Formula; Space group; System; Method; Remark; Specific surface energy [J/m^2]
DyCu2Ge2; I4/mmm, #139; (116) surface plane; GGA-PBEsol; -; 1.32
Lu2MnS4; Fd-3m; (100) surface; r²SCAN; may be polar; 0.82
KAg2SbS4; I-42m, #121; (101) surface plane; r²SCAN; perhaps lowered by a distortion; 0.22
Dy3InSe2; P-3m1, #164; (01-11) surface plane; r²SCAN+rVV10; perhaps lowered by a distortion; 1.03
Ag2In2SiS6; Cc; (11-1) surface; r²SCAN; may be polar; 0.41
NaBa4Al2B8O18Cl3; P42nm, #102; (101) surface plane; r²SCAN; -; 0.91
Bi2GaO5; Cc, #9; (001) surface plane; r²SCAN; may be polar; 0.69
Ag2InGaTe4; I-4, #82; (110) surface plane; r²SCAN; -; 0.28